Relaxed structures from a DFT study of Ru on Mg's site in MgZn7Se8 (F-43m)

They can include metastable forms and reference structures, such as a clean host or a free molecule. Learned potentials proposed many of the starting structures, and made any amorphous part.

A periodic cell (Mg3RuSe32Zn28, charge +4, net moment 2 μB), relaxed in DD-RSH-CAM:
64
Lattice="0 11.4043 0 -11.4043 0 0 0 0 11.4043" pbc="T T T"
Mg -5.703 5.698 0.004
Zn -2.903 2.896 0.092
Zn -8.505 8.499 0.092
Se -10.054 1.349 1.315
Se -1.314 10.085 1.28
Se -4.289 1.417 1.418
Se -7.171 4.23 1.444
Se -1.409 4.286 1.421
Se -9.984 7.113 1.418
Se -7.115 9.992 1.421
Se -4.213 7.187 1.452
Zn -2.915 0.104 2.922
Zn -5.713 2.855 2.861
Zn -0.088 2.9 2.915
Zn -8.545 5.689 2.861
Zn -2.862 5.69 2.858
Zn -11.298 8.487 2.92
Zn -5.71 8.538 2.858
Zn -8.501 11.314 2.914
Se -7.171 1.45 4.232
Se -9.952 4.231 4.232
Se -1.451 7.179 4.223
Se -4.222 9.95 4.224
Se -1.416 1.424 4.301
Se -4.272 4.275 4.272
Se -7.125 7.129 4.272
Se -9.976 9.985 4.301
Zn -8.537 2.865 5.697
Zn -2.869 2.86 5.71
Zn -5.698 5.702 5.695
Mg 0 5.699 5.698
Zn -8.54 8.532 5.71
Zn -2.864 8.537 5.699
Mg -5.702 11.402 5.698
Zn -0.004 11.395 5.706
Se -9.973 1.427 7.11
Se -7.118 4.283 7.125
Se -4.272 7.128 7.124
Se -1.418 9.984 7.109
Se -4.228 1.452 7.173
Se -1.446 4.233 7.174
Se -9.949 7.174 7.173
Se -7.168 9.954 7.173
Zn -8.505 0.08 8.495
Zn -11.321 2.895 8.495
Zn -5.702 2.862 8.536
Zn -8.538 5.7 8.535
Zn -2.866 5.695 8.536
Zn -5.706 8.534 8.535
Zn -0.091 8.495 8.491
Zn -2.907 11.311 8.491
Se -7.105 1.425 9.975
Se -4.223 4.233 9.957
Se -9.975 4.296 9.974
Se -1.413 7.11 9.976
Se -7.168 7.179 9.957
Se -4.291 9.987 9.976
Se -1.355 1.354 10.076
Se -10.049 10.044 10.075
Zn -8.507 2.893 11.305
Zn -2.904 8.497 11.288
Ru -11.386 0.015 11.376
Zn -0.003 5.693 11.396
Zn -5.708 11.396 11.396

A periodic cell (Mg3RuSe32Zn28, charge +3, net moment 1 μB), relaxed in DD-RSH-CAM:
64
Lattice="0 11.4043 0 -11.4043 0 0 0 0 11.4043" pbc="T T T"
Zn -2.891 2.869 0.07
Zn -8.536 8.514 0.07
Se -1.338 10.068 1.329
Se -10.057 1.349 1.351
Se -4.301 1.419 1.419
Se -7.181 4.224 1.439
Se -1.426 4.282 1.42
Se -9.986 7.104 1.419
Se -4.225 7.181 1.446
Se -7.123 9.979 1.42
Zn -2.884 0.062 2.859
Zn -5.725 2.845 2.856
Zn -0.071 2.864 2.872
Zn -8.56 5.68 2.856
Zn -2.867 5.69 2.852
Zn -11.344 8.522 2.859
Zn -5.715 8.539 2.852
Zn -8.541 11.335 2.872
Se -7.184 1.436 4.229
Se -9.969 4.221 4.23
Se -1.449 7.179 4.215
Se -4.227 9.956 4.215
Se -1.431 1.42 4.287
Se -4.283 4.271 4.268
Se -7.135 7.122 4.268
Se -9.985 9.975 4.287
Zn -8.555 2.85 5.694
Zn -2.874 2.855 5.705
Zn -5.711 5.694 5.694
Mg -0.008 5.699 5.691
Zn -8.551 8.531 5.705
Zn -2.875 8.531 5.685
Mg -5.707 11.398 5.691
Zn -0.02 11.386 5.697
Se -9.987 1.419 7.114
Se -7.132 4.274 7.124
Se -4.283 7.122 7.12
Se -1.433 9.972 7.111
Se -4.232 1.44 7.17
Se -1.448 4.229 7.166
Se -9.965 7.173 7.17
Se -7.176 9.957 7.166
Zn -8.539 0.048 8.525
Zn -11.358 2.866 8.525
Zn -5.706 2.852 8.535
Zn -8.554 5.7 8.535
Zn -2.871 5.689 8.534
Zn -5.717 8.535 8.534
Zn -0.075 8.519 8.525
Zn -2.886 11.331 8.525
Se -7.117 1.425 9.97
Se -1.365 1.352 10.043
Se -4.231 4.227 9.956
Se -9.981 4.288 9.97
Se -1.431 7.107 9.975
Se -7.178 7.174 9.956
Se -10.054 10.04 10.043
Se -4.299 9.975 9.975
Zn -8.542 2.863 11.329
Zn -2.887 8.518 11.317
Ru -11.396 0.009 11.38
Mg -5.713 5.692 11.402
Zn -0.014 5.69 11.395
Zn -5.716 11.392 11.395

A periodic cell (Mg3RuSe32Zn28, charge +2), relaxed in DD-RSH-CAM:
64
Lattice="0 11.4043 0 -11.4043 0 0 0 0 11.4043" pbc="T T T"
Zn -2.89 2.869 0.067
Zn -8.537 8.515 0.067
Se -1.341 10.065 1.328
Se -10.054 1.351 1.36
Se -4.301 1.416 1.417
Se -7.178 4.227 1.434
Se -1.434 4.282 1.419
Se -9.989 7.104 1.417
Se -4.229 7.177 1.435
Se -7.124 9.972 1.418
Zn -2.876 0.065 2.859
Zn -5.718 2.853 2.853
Zn -0.084 2.868 2.876
Zn -8.552 5.687 2.853
Zn -2.869 5.705 2.854
Zn -11.34 8.53 2.859
Zn -5.701 8.537 2.854
Zn -8.537 11.322 2.876
Se -7.182 1.438 4.225
Se -9.968 4.223 4.225
Se -1.449 7.177 4.214
Se -4.229 9.956 4.214
Se -1.434 1.416 4.286
Se -4.283 4.271 4.269
Se -7.135 7.122 4.269
Se -9.989 9.972 4.286
Zn -8.558 2.847 5.696
Zn -2.868 2.855 5.705
Zn -5.713 5.693 5.697
Mg -0.013 5.704 5.689
Zn -8.551 8.537 5.705
Zn -2.869 8.537 5.687
Mg -5.701 11.393 5.689
Zn -0.011 11.394 5.699
Se -9.99 1.415 7.111
Se -7.137 4.268 7.122
Se -4.284 7.122 7.119
Se -1.434 9.972 7.11
Se -4.239 1.439 7.17
Se -1.448 4.227 7.164
Se -9.967 7.167 7.17
Se -7.178 9.958 7.164
Zn -8.539 0.056 8.523
Zn -5.712 2.849 8.543
Zn -11.349 2.867 8.523
Zn -8.556 5.694 8.543
Zn -2.869 5.687 8.536
Zn -5.718 8.537 8.536
Zn -0.081 8.517 8.525
Zn -2.888 11.325 8.525
Se -7.127 1.417 9.975
Se -1.37 1.351 10.042
Se -4.239 4.223 9.952
Se -9.989 4.278 9.975
Se -1.434 7.106 9.974
Se -7.182 7.166 9.952
Se -10.055 10.035 10.041
Se -4.3 9.972 9.974
Zn -8.539 2.866 11.338
Zn -2.873 8.532 11.328
Ru -11.392 0.013 11.38
Mg -5.702 5.703 11.401
Zn -0.011 5.691 11.398
Zn -5.715 11.395 11.398

A periodic cell (Mg3RuSe32Zn28, charge +1, net moment 1 μB), relaxed in DD-RSH-CAM:
64
Lattice="0 11.4043 0 -11.4043 0 0 0 0 11.4043" pbc="T T T"
Zn -2.821 2.829 0.033
Zn -8.569 8.583 0.03
Ru -0.046 11.347 0.046
Se -10.014 1.383 1.29
Se -4.27 1.42 1.422
Se -7.166 4.236 1.434
Se -1.416 4.286 1.415
Se -9.981 7.137 1.42
Se -7.115 9.984 1.416
Se -4.263 7.138 1.455
Se -1.472 9.942 1.47
Zn -5.705 2.848 2.842
Zn -0.033 2.829 2.82
Zn -8.554 5.7 2.84
Zn -8.569 11.368 2.822
Zn -2.89 0.009 2.888
Zn -2.86 5.691 2.858
Zn -11.396 8.52 2.881
Zn -5.71 8.54 2.859
Se -7.176 1.436 4.214
Se -9.967 4.227 4.211
Se -1.423 1.42 4.268
Se -4.277 4.264 4.276
Se -7.136 7.123 4.276
Se -1.456 7.138 4.262
Se -4.266 9.944 4.266
Se -9.98 9.976 4.266
Zn -11.397 0.001 5.689
Mg -5.706 0.013 5.706
Zn -2.843 2.848 5.704
Zn -8.54 2.865 5.676
Mg -11.39 5.696 5.706
Zn -5.699 5.699 5.699
Zn -2.86 8.54 5.71
Zn -8.552 8.556 5.702
Se -9.965 1.435 7.092
Se -7.124 4.277 7.124
Se -4.277 7.123 7.135
Se -1.417 9.984 7.114
Se -4.214 1.436 7.176
Se -1.435 4.235 7.166
Se -9.966 7.188 7.175
Se -7.161 9.962 7.161
Zn -8.523 0.066 8.522
Zn -11.337 2.867 8.531
Zn -5.676 2.864 8.539
Zn -8.54 5.724 8.539
Zn -2.841 5.699 8.553
Zn -5.703 8.556 8.551
Zn -0.031 8.583 8.569
Zn -2.823 11.366 8.569
Se -7.092 1.435 9.964
Se -1.292 1.382 10.015
Se -4.211 4.226 9.966
Se -9.967 4.306 9.965
Se -1.422 7.137 9.98
Se -7.176 7.187 9.965
Se -4.268 9.977 9.979
Se -10.007 10.115 10.006
Zn -8.53 2.869 11.336
Zn -5.69 0.001 11.396
Zn -11.398 5.712 11.396
Mg -5.706 5.696 11.388
Zn -2.883 8.52 11.394

A periodic cell (Mg3RuSe32Zn28, charge -1, net moment 3 μB), relaxed in DD-RSH-CAM:
64
Lattice="0 11.4043 0 -11.4043 0 0 0 0 11.4043" pbc="T T T"
Zn -8.565 2.836 0.023
Zn -2.834 8.566 0.022
Ru -0.001 11.402 0.001
Se -4.268 1.426 1.422
Se -7.14 4.26 1.448
Se -1.422 4.271 1.422
Se -9.975 7.133 1.422
Se -7.131 9.979 1.421
Se -9.943 1.459 1.454
Se -4.256 7.146 1.45
Se -1.458 9.943 1.457
Zn -8.568 0.024 2.833
Zn -11.378 2.834 2.834
Zn -5.698 2.844 2.843
Zn -8.557 5.702 2.843
Zn -2.845 5.697 2.844
Zn -5.705 8.557 2.843
Zn -0.022 8.566 2.833
Zn -2.835 11.378 2.834
Se -1.423 1.426 4.268
Se -7.143 1.452 4.256
Se -9.949 4.258 4.257
Se -4.272 4.275 4.272
Se -7.126 7.127 4.271
Se -1.451 7.145 4.255
Se -9.974 9.978 4.267
Se -4.256 9.95 4.255
Mg -5.698 0 5.697
Zn -8.558 2.843 5.704
Zn -2.844 2.844 5.698
Mg -11.402 5.704 5.698
Zn -5.701 5.699 5.699
Zn -8.556 8.556 5.697
Zn -2.845 8.556 5.702
Zn -11.403 11.401 5.699
Se -9.976 1.424 7.129
Se -4.256 1.452 7.143
Se -7.126 4.274 7.125
Se -1.449 4.26 7.14
Se -9.949 7.145 7.143
Se -4.273 7.127 7.124
Se -7.141 9.952 7.14
Se -1.423 9.978 7.129
Zn -2.833 0.023 8.567
Zn -5.705 2.842 8.558
Zn -0.023 2.836 8.564
Zn -8.557 5.696 8.556
Zn -2.845 5.701 8.555
Zn -11.378 8.567 8.567
Zn -5.698 8.557 8.555
Zn -8.566 11.377 8.564
Se -1.453 1.459 9.942
Se -4.257 4.258 9.949
Se -7.143 7.145 9.948
Se -9.944 9.948 9.942
Se -7.131 1.424 9.976
Se -9.976 4.271 9.975
Se -1.423 7.132 9.974
Se -4.267 9.978 9.974
Zn -2.834 2.834 11.377
Zn -11.403 5.701 11.401
Mg -5.698 5.704 11.4
Zn -8.568 8.567 11.376
Zn -5.699 11.401 11.401

A periodic cell (Mg3RuSe32Zn28, charge -2, net moment 2 μB), relaxed in DD-RSH-CAM:
64
Lattice="0 11.4043 0 -11.4043 0 0 0 0 11.4043" pbc="T T T"
Zn -8.57 2.831 0.017
Mg -5.71 5.692 0
Zn -2.841 8.56 0.012
Ru -0.035 11.369 0.029
Se -9.954 1.447 1.443
Se -4.264 1.429 1.419
Se -7.151 4.25 1.449
Se -1.417 4.274 1.416
Se -9.972 7.137 1.419
Se -4.263 7.138 1.449
Se -7.126 9.983 1.416
Se -1.484 9.918 1.484
Zn -8.566 0.024 2.826
Zn -11.377 2.835 2.827
Zn -5.691 2.849 2.837
Zn -8.551 5.711 2.838
Zn -2.843 5.694 2.842
Zn -5.706 8.558 2.842
Zn -0.012 8.559 2.841
Zn -2.842 11.389 2.842
Se -1.42 1.429 4.264
Se -7.141 1.451 4.252
Se -9.95 4.26 4.252
Se -4.272 4.276 4.27
Se -7.124 7.129 4.271
Se -1.45 7.138 4.262
Se -9.971 9.981 4.264
Se -4.263 9.951 4.262
Zn -11.397 0.003 5.693
Zn -8.557 2.844 5.702
Zn -2.839 2.85 5.69
Zn -5.698 5.702 5.698
Mg 0 5.692 5.708
Zn -8.55 8.562 5.69
Zn -2.843 8.558 5.706
Mg -5.71 11.401 5.708
Se -9.975 1.426 7.13
Se -4.254 1.452 7.139
Se -7.124 4.276 7.123
Se -1.45 4.252 7.149
Se -9.948 7.147 7.139
Se -4.272 7.13 7.123
Se -1.417 9.983 7.126
Se -7.15 9.951 7.15
Zn -2.828 0.025 8.564
Zn -5.704 2.844 8.556
Zn -0.017 2.834 8.567
Zn -8.555 5.697 8.555
Zn -2.839 5.711 8.551
Zn -11.375 8.572 8.564
Zn -5.69 8.562 8.551
Zn -8.569 11.384 8.568
Se -4.255 4.261 9.948
Se -7.14 7.147 9.948
Se -7.131 1.425 9.975
Se -1.446 1.45 9.95
Se -9.975 4.27 9.975
Se -1.419 7.137 9.971
Se -9.953 9.956 9.952
Se -4.263 9.981 9.971
Zn -5.693 0.003 11.397
Zn -2.829 2.837 11.375
Zn -11.397 5.707 11.397
Zn -8.565 8.573 11.375

A periodic cell (Mg3RuSe32Zn28, net moment 2 μB), relaxed in DD-RSH-CAM with forces of up to 0.16 eV/Å left:
64
Lattice="0 11.4043 0 -11.4043 0 0 0 0 11.4043" pbc="T T T"
Zn -2.815 2.835 0.031
Zn -2.848 8.542 0.009
Ru -11.343 11.382 0.006
Zn -5.706 11.403 0
Se -4.271 1.419 1.427
Se -10.037 1.526 1.407
Se -7.147 4.248 1.439
Se -1.44 4.316 1.436
Se -9.974 7.128 1.424
Se -1.449 9.944 1.45
Se -7.158 9.99 1.41
Se -4.269 7.157 1.451
Zn -8.615 0.021 2.802
Zn -5.703 2.845 2.846
Zn -8.546 5.698 2.843
Zn -5.725 8.567 2.843
Zn -0.042 2.893 2.877
Zn -2.88 5.718 2.869
Zn -0.01 8.539 2.856
Zn -2.844 11.388 2.85
Se -7.172 1.438 4.222
Se -4.264 9.955 4.249
Se -1.436 1.427 4.281
Se -9.946 4.258 4.253
Se -4.28 4.265 4.284
Se -7.122 7.125 4.269
Se -1.459 7.149 4.265
Se -9.981 9.983 4.264
Mg -5.691 0.021 5.698
Zn -0.001 0 5.697
Zn -8.544 2.848 5.693
Zn -2.856 2.842 5.717
Zn -5.702 5.699 5.701
Mg -0.006 5.692 5.7
Zn -8.544 8.561 5.683
Zn -2.868 8.556 5.704
Se -9.965 1.424 7.11
Se -7.111 4.263 7.125
Se -9.94 7.142 7.12
Se -4.274 7.12 7.129
Se -7.134 9.956 7.134
Se -1.427 9.977 7.12
Se -4.217 1.429 7.193
Se -1.442 4.234 7.163
Zn -8.527 5.716 8.529
Zn -0.018 8.506 8.513
Zn -5.689 8.56 8.549
Zn -8.552 11.389 8.533
Zn -5.699 2.834 8.564
Zn -11.357 2.86 8.553
Zn -2.856 5.683 8.554
Zn -2.786 11.396 8.611
Se -7.142 7.16 9.95
Se -9.983 9.933 9.884
Se -7.136 1.417 9.974
Se -1.316 1.433 10.034
Se -4.23 4.22 9.966
Se -9.959 4.315 9.961
Se -1.436 7.116 9.971
Se -4.265 9.981 9.982
Zn -8.559 2.87 11.379
Mg -5.692 5.696 11.394
Zn 0.001 5.711 11.402
Zn -8.579 8.556 11.379

A periodic cell (Mg3RuSe32Zn28, net moment 4 μB), relaxed in DD-RSH-CAM with forces of up to 0.17 eV/Å left:
64
Lattice="0 11.4043 0 -11.4043 0 0 0 0 11.4043" pbc="T T T"
Zn -2.847 2.849 0.007
Ru -11.375 11.382 0.003
Se -4.27 1.421 1.42
Se -7.138 4.259 1.444
Se -1.429 4.284 1.425
Se -9.975 7.125 1.424
Se -7.14 9.984 1.419
Se -9.949 1.494 1.456
Se -4.258 7.155 1.452
Se -1.447 9.927 1.452
Zn -8.567 0.005 2.841
Zn -5.7 2.845 2.845
Zn -8.55 5.698 2.845
Zn -5.716 8.562 2.844
Zn -2.845 11.399 2.845
Zn -0.013 2.867 2.863
Zn -2.864 5.704 2.856
Zn 0 8.538 2.861
Se -7.151 1.446 4.245
Se -4.252 9.954 4.243
Se -1.428 1.425 4.272
Se -9.949 4.257 4.256
Se -4.276 4.269 4.278
Se -7.128 7.129 4.269
Se -1.459 7.149 4.257
Se -9.978 9.983 4.269
Mg -5.692 0.009 5.696
Zn -0.001 0.001 5.699
Zn -8.55 2.845 5.698
Zn -2.852 2.843 5.71
Zn -5.703 5.7 5.7
Mg -0.001 5.703 5.697
Zn -8.55 8.56 5.692
Zn -2.859 8.556 5.705
Se -9.976 1.423 7.125
Se -7.122 4.269 7.124
Se -1.445 4.255 7.143
Se -9.945 7.147 7.137
Se -4.273 7.125 7.128
Se -7.142 9.957 7.142
Se -1.425 9.982 7.127
Se -4.245 1.44 7.16
Zn -11.392 2.859 8.545
Zn -8.543 5.703 8.544
Zn -0.009 8.531 8.532
Zn -8.552 11.397 8.545
Zn -5.701 2.839 8.558
Zn -2.852 5.689 8.553
Zn -5.693 8.559 8.55
Zn -2.832 11.403 8.57
Se -1.44 1.48 9.948
Se -7.139 7.149 9.945
Se -9.944 9.914 9.929
Se -7.135 1.421 9.976
Se -4.253 4.246 9.956
Se -9.973 4.285 9.972
Se -1.43 7.124 9.972
Se -4.269 9.984 9.979
Zn -5.705 0 11.402
Zn -8.544 2.866 11.395
Mg -5.692 5.704 11.397
Zn -0.001 5.704 11.401
Zn -8.547 8.537 11.399
Zn -2.856 8.545 11.403
